{"formula": "(100)-oriented Ga2Mn2Sc2C surface", "sg": "C2/m, no. 12", "case": "13.0 Å film", "xc": "GAM", "remark": "doubtful: it includes the strain energy of another functional's geometry", "surface formation energy [J/m²]": 0.88}
{"formula": "(100)-oriented Pt3Mo surface", "sg": "I4/mmm, no. 139", "case": "7.7 Å film", "xc": "LDA", "remark": "doubtful: it includes the strain energy of another functional's geometry", "surface formation energy [J/m²]": 2.85}
{"formula": "(110)-oriented Sn2Ni3Sb surface", "sg": "Cmcm, no. 63", "case": "11.8 Å film", "xc": "r2SCAN+rVV10", "surface formation energy [J/m²]": 1.54}
{"formula": "Sr2ZnGeN", "sg": "P21/m", "case": "(010) surface, 3.8 Å film", "xc": "PET-OMat-S (machine-learned potential)", "surface formation energy [J/m²]": 0.58}